## a-InGaZnO4 (low density, 4.75 g/cc), Zn atom (bonded to 4 O; 2.38 Å from the defect) at interstitial H (charge -1; as a hydroxyl; nearest metals Zn at 2.4 Å, In at 2.6 Å, In at 2.6 Å, In at 2.9 Å and Zn at 3.2 Å)
LAK on r2SCAN geometries results
remark: such values missed their lab check; a learned potential made the glass; it may ionize in a larger cell; metals trap two of the electrons, and in HSE06 such forms are almost never as stable as charge +1
zinc-67 quadrupolar coupling C_Q: 19.0 MHz